Computed values

[r2SCAN] SrAs (space group P-6m2), (11-20) surface, 14.4 Å film: surface energy = 0.82 J/m2